Simulation summary

According to HISS, the (100) surface plane of Zn$_2$Ag$_2$Sr in P4/nmm (6.7 Å film) (remark: doubtful) has a work function of 3.43 eV. According to DFT-PBEsol, a (001) thin film of aluminium (Al) (about 12 Å thick) has a work function of 4.29 eV. At the DFT (LDA) level, the (001) surface of WMo4Ge10 in Fmmm (11.7 Å film) shows a work function of 4.40 eV. At the DFT (r2SCAN) level, the (110) surface plane of Ga$_5$PtRh$_4$ in P4/mmm (6.2 Å film) shows a work function of 4.78 eV. According to DFT (r2SCAN), the (11-20) surface plane of Nb$_2$CP MAX phase (4.9 Å film) has a work function of 4.26 eV. At the AM05 level, a neutral Mg-on-P antisite in a sheet of MgCaP$_2$Se$_6$ (30-atom cell) (remark: doubtful) shows a work function of 5.88 eV. According to DFT (r2SCAN), the (110) surface plane of GaMoTa$_2$ in P4/mmm (9.4 Å film) has a work function of 4.95 eV. At the DFT (r2SCAN) level, the (11-20) surface plane of InHf$_4$C$_2$As in P-6m2 (5.0 Å film) shows a work function of 3.80 eV. According to DFT-PBEsol, a neutral Ag vacancy in a sheet of CoAgCl$_3$ (20-atom cell) (remark: not the ground state; doubtful) has a work function of 6.13 eV. At the AM05 level, the (11-20) surface plane of rhombohedral perovskite NiLaO$_3$ (5.4 Å film) shows a work function of 5.11 eV. According to DFT (r2SCAN), the (110) surface plane of BiZnCu in F-43m (4.4 Å film) has a work function of 3.34 eV. At the DFT (r2SCAN) level, the (101) surface plane of Nb$_4$BSi in P4/mcc (7.6 Å film) shows a work function of 3.55 eV. According to DFT (LDA), the (100) surface plane of TiHf$_2$N$_3$ in P2$_1$/m (5.4 Å film) has a work function of 4.21 eV. At the WC level, the (110) surface plane of half-Heusler PtDySb (4.6 Å film) (remark: doubtful: the cells may be in different spin or electronic states, so their differences needn't come from the stated change) shows a work function of 3.19 eV. According to rVV10, a 2D slab of ordered ZrSe$_{0.5}$Te$_{1.5}$ in P-3m1 (2 layers) has a work function of 5.09 eV. According to DFT-PBEsol, the (11-20) surface of Zr2AlN in R-3m (9.6 Å film) has a work function of 3.24 eV.